Calculated properties

According to DFT (PBEsol), Mo3MnV4 (space group Im-3m, cubic) has a formation energy of -0.14 eV/atom.

At the PBEsol+D3(BJ) level, Si2Sb2TeS5 (space group P1, triclinic) (remark: doubtful: it includes the strain energy of another functional's geometry) shows a formation energy of -0.43 eV/atom.

According to hybrid DFT (HSE06), Os4Si3Ge (space group R3) has a formation energy of -0.40 eV/atom.

According to DFT (PBEsol), Ag3Mg (space group P6_3/mmc, hexagonal) has a formation energy of -0.17 eV/atom.

According to DFT (r2SCAN), Y6PSe3S2 (space group C2/m, monoclinic) has a formation energy of -2.15 eV/atom.

At the r2SCAN+D3(BJ)-ATM+SOC level, AlTa2C (space group R3m, rhombohedral) (remark: doubtful: it includes the strain energy of another functional's geometry) shows a formation energy of -0.61 eV/atom.

At the DFT (PBEsol) level, Cu2NiCo2 (space group I4mm, tetragonal) shows a formation energy of 0.11 eV/atom.

According to DFT (PBEsol), GaPt4Pd2La2 (space group C2, monoclinic) has a formation energy of -0.90 eV/atom.

According to r2SCAN+D3(BJ), AuHS (space group Aem2, orthorhombic) has a formation energy of -0.18 eV/atom.

According to DFT (PBEsol), V3NbO10 (space group Pm, monoclinic) (remark: doubtful: it relaxed to a cell whose proportions differ from the given one's by over 8%) has a formation energy of -2.40 eV/atom.

According to hybrid DFT (HSE06), Fe5Pt2PdNi2 (space group Pmmm) (remark: doubtful: it includes the strain energy of another functional's geometry) has a formation energy of -0.32 eV/atom.

At the DFT (PBEsol) level, Ca6VS4O4 (space group I4/mmm) shows a formation energy of -2.17 eV/atom.

At the hybrid DFT (HSE06) level, Ga5Al3Co4 (space group P-43m, cubic) (remark: doubtful: it includes the strain energy of another functional's geometry) shows a formation energy of -0.02 eV/atom.

According to WC, B3Si (space group Imma) (remark: doubtful: it includes the strain energy of another functional's geometry) has a formation energy of -0.04 eV/atom.

At the hybrid DFT (HSE06) level, Co2Ni2InSnSb2 (space group Pmm2) shows a formation energy of -0.02 eV/atom.

At the SevenNet-0 (machine-learned potential) level, Rh8WMo3 (space group Cm, monoclinic) shows a formation energy of -0.31 eV/atom.

According to HSE06+D3(BJ), a 2D sheet of TiHf2Se4Te2 (space group Cm, monoclinic) (1-layer slab) (remark: doubtful: it includes the strain energy of another functional's geometry) has a formation energy of -1.08 eV/atom.

At the RPA@r2SCAN level, Fe3GaN4 (space group P-43m, cubic) (remark: doubtful: a missing or small moment may come from starting with too little spin, or none) shows a formation energy of 0.11 eV/atom.

According to DFT (r2SCAN), BaMgAg2In2 (space group P-3m1) has a formation energy of -0.34 eV/atom.

At the r2SCAN+D3(BJ) level, AlPS4 (space group C2/m, monoclinic) shows a formation energy of -0.76 eV/atom.

At the DFT (PBEsol) level, Zn3CdS2Se2 (space group Amm2, orthorhombic) shows a formation energy of -0.67 eV/atom.

According to DFT (PBEsol), In2Al3P3As2 (space group Imm2) has a formation energy of -0.38 eV/atom.

At the DFT (PBEsol) level, Cu8V3Nb (space group C2/m, monoclinic) (remark: doubtful: it relaxed to a cell whose proportions differ from the given one's by over 8%) shows a formation energy of 0.11 eV/atom.

According to BEEF-vdW, L12 Ni3Ge (remark: doubtful: it includes the strain energy of another functional's geometry) has a formation energy of -0.26 eV/atom. In the lab, it shows a formation enthalpy of -117 kJ/mol, or -0.303 eV/atom.